First-principles data

| Crystal | Space group | Theory | Bulk modulus [GPa] |
|---|---|---|---|
| Al1 Co2 O4 | Imma | r2SCAN+U | 212 |